Computed values

amorphous SiO2 on the (101) surface of rutile SnO2, Si atom (bonded to 4 O at 1.60 to 1.64 Å; 5.9 Å into the amorphous SiO2 from the interface) in a stack
functional: HSE06 hybrid DFT
remark: one small model of the interface
ground-state Si partial charge from intrinsic atomic orbitals: 1.85 e

Mg-doped Σ9 (114)[1-10] symmetric tilt grain boundary of fcc Ir, Γ = 1/1.25 atoms/nm²
functional: r2SCAN meta-GGA
remark: only its sign was checked against measurements; the parted cell's thin grains changed as it relaxed
Rice-Wang change in cleavage work per impurity atom (negative when embrittling), impurity left in place on cleavage: 0.01 eV
ΔW_sep (solute at its as-cleaved surface site): 0.00 J/m²

B at the Σ19 (331)[1-10] symmetric tilt grain boundary in fcc Cu, interstitial, 0.9 solute atoms per nm²
functional: r2SCAN + Landauer transport
remark: this method missed its lab check on pure metals' clean boundaries; may not be converged
RA_doped − RA_clean: 0.001 fΩ m²
ASR (area-specific resistance): 0.256 fΩ m²
⟨R⟩, average electron reflection probability: 22.8 %
Landauer conductance divided by cross-sectional area: 0.8922 ×10¹⁵ S/m²

W [No. 223], Cl_i diffusion
functional: r2SCAN+rVV10 + harmonic transition-state theory on rescaled r2SCAN geometries and vibrations
remark: not checked against measurements; most of the impurity would be trapped at vacancies, so a measured diffusivity would be lower
log₁₀[D(100 °C)/(m² s⁻¹)]: -20.1
log₁₀[D(400 °C)/(m² s⁻¹)]: -13.7
log₁₀[D(800 °C)/(m² s⁻¹)]: -10.8
diffusion activation energy Q (from the slope of the Arrhenius plot at 400 °C): 1.05 eV
log10 of the diffusion pre-exponential factor D_0 (m²/s) at 400 °C: -5.8

germanium-doped AlP (F-43m) with a dopant concentration of 7.6×10²⁰ atoms/cm³ (3.12% of the phosphorus replaced), ordered neutral dopants, r2SCAN lattice parameters of the pristine host, site symmetry -43m, spin-orbit coupling neglected
functional: TASK on r2SCAN geometries
remark: not checked against measurements; another form is close in energy, and other methods may prefer it; its carriers are neither clearly free nor bound; the valence band edge is ill-defined
computed mean height above the valence band edge of the majority-spin impurity band in the forbidden gap: 0.14 eV
computed bottom of the majority-spin impurity band in the band gap, measured from the valence band maximum: -0.01 eV
computed in-gap impurity band (IB) upper edge for majority spin (VBM = 0): 0.27 eV
occupied fraction of the impurity-derived majority-spin gap states: 100 %
Ge character of the majority-spin in-gap impurity band: 27 %
degree of localisation of the majority-spin in-gap impurity band on the atoms neighbouring Ge: 12 %

HfO2 [No. 29], La–C defect pair (La_Hf–C_O), most stable geometry for each charge state
functional: HSE06 hybrid DFT
remark: not checked against measurements
P_min (q = -1, E_F at VBM), lowest principal value of the elastic dipole tensor P_ij (P > 0 for expansion): 15.2 eV
intermediate principal component of the defect elastic dipole in charge state -1, Fermi energy at the valence-band maximum, positive for a defect that expands the host: 20.2 eV
largest principal value of the elastic dipole tensor in charge state -1 with the Fermi level at the VBM (positive for lattice expansion): 33.6 eV

1 ML H(fcc)/Ru(0001), O atom (in C8H21HfO4; bonded to C and Hf; O-C 1.40 Å, O-Hf 1.91 Å) of reacted Hf(OEt)4 (turned into C8H21HfO4 (with H from the slab, on Ru)), surface coverage 0.63 nm⁻²
functional: r2SCAN on r2SCAN+rVV10 geometries
remark: other products may be lower
net Bader charge of the oxygen atom in the ground state: -1.20 e
QTAIM charge of O in the presence of the core hole, including the hole's charge: -0.71 e
adsorbate Bader electron gain in the core-hole state (overstates charge transfer): 0.39

amorphous In-Ga-Zn-O (In:Ga:Zn = 1:1:4), O atom (bonded to 1 Ga and 2 Zn; 3.33 Å from the defect) at an O vacancy (charge 0; the missing O was bonded to 4 Zn; nearest metals Zn at 1.6 Å, Zn at 1.9 Å, Zn at 1.9 Å, Zn at 3.0 Å and In at 3.6 Å)
functional: HSE06 on r2SCAN geometries
remark: such values missed their lab check; a learned potential made the glass
NQCC C_Q for ¹⁷O: 4.63 MHz